First-principles data

crystal	system	theory	remark	reactant adsorption energy (negative if bound) [eV]
α-cristobalite SiO2(101) with 4.9 single silanols per nm²	reaction Al-O-H* + Zr(NMe2)4 → Al-O-Zr(NMe2)3* + HNMe2 (next cycle's ligand exchange; following O-H* + AlMe3 → O-AlMe2* + CH4 and then O-AlMe2* + H2O → O-AlMe(OH)* + CH4 and then O-AlMe(OH)* + H2O → O-Al(OH)2* + CH4; the grafted Al is bonded to one O and one OH of the surface), 1.63 nm² cell	HSE06-D3(BJ)//r2SCAN+rVV10	not checked against measurements; includes a rearrangement of the surface; the starting surface has a lower form	-2.31